Simulation summary

## Cs₂NbO₃F [#107]
DFT-LDA results
directionally averaged hole effective mass (harmonic mean): 1.680 mₑ

## ordered GaSe₀.₇₅S₀.₂₅ [#186], biaxial ε∥ = +1.2%, (0001) plane
r²SCAN+D3(BJ) results
a-axis lattice constant: 3.757 angstrom
cell length c: 31.68 angstrom
volumetric mass density: 4.699 g/cm³
average nearest-neighbor distance: 2.428 angstrom
minimum distance from Ga to its nearest neighbors: 2.382 angstrom
distance from gallium to the furthest atom in its first coordination sphere: 2.457 angstrom

## SrAgPt₂Sn [#119]
PET-MAD-S 1.6 (machine-learned potential) results
bulk elastic modulus: 91 GPa

## YNiZnSi2 [I-4m2]
HSE06 hybrid DFT results
mean atomic volume: 16 Å3/atom

## ordered Hf₀.₅Zr₂.₅Rh₂Cu [#107], biaxial ε∥ = +3%, (110) plane
GGA-PBEsol results
mean atomic volume: 17 Å3/atom

## SrGa₂P₂ [#166]
r2SCAN meta-GGA results
remark: without LO-TO splitting
highest optical phonon frequency at Γ: 317 cm-1

## Ta₅Co [#12]
HISS results
mean atomic volume: 17 Å3/atom

## BeZnSeTe [#160], uniaxial strain ∥ [11̄00]: +4.5%
r2SCAN meta-GGA results
a-axis lattice constant: 4.133 angstrom
cell length c: 19.40 angstrom
volumetric mass density: 5.023 g/cm³
average nearest-neighbor distance: 2.348 angstrom
minimum distance from Se to its nearest neighbors: 2.221 angstrom
distance from selenium to the furthest atom in its first coordination sphere: 2.508 angstrom

## VGaF6 [R-3]
PBEsol+DMFT results
largest paramagnetic-state d-shell local moment at long times: 1.968 μB
max. instantaneous d moment: 2.082 μB

## YTi₂N₃ [#164]
HISS results
calculated band gap: 0.0 eV

## Ag2La3In [P4/mmm]
GGA-PBEsol results
bulk elastic modulus: 56 GPa

## ordered HfPtZn₀.₅Hg₀.₅ [#12], biaxial ε∥ = +1.6%, (001) plane
r2SCAN meta-GGA results
distance from zinc to the furthest atom in its first coordination sphere: 3.269 angstrom
strain along the (001) plane normal: -1.478 %

## CsKLi₂ZrS₄ [#3]
GGA-PBEsol results
heat of formation: -1.4 eV/atom

## MgCd₂S₃ [#119], uniaxial strain ∥ [001]: +1.5%
r2SCAN meta-GGA results
a-axis lattice constant: 4.086 angstrom
cell length c: 17.61 angstrom
volumetric mass density: 3.900 g/cm³
average nearest-neighbor distance: 2.500 angstrom
minimum distance from S to its nearest neighbors: 2.455 angstrom
distance from sulfur to the furthest atom in its first coordination sphere: 2.549 angstrom

## Mn₆GaSn₂Si₃ [#65], external pressure of 4 GPa
PBEsol+DMFT results
largest paramagnetic-state d-shell local moment at long times: 1.132 μB
max. instantaneous d moment: 2.192 μB
quasiparticle mass enhancement factor m*/mb: 2.115

## ordered SbGaS₂.₅Se₀.₅ [#5]
r2SCAN meta-GGA results
mean atomic volume: 26 Å3/atom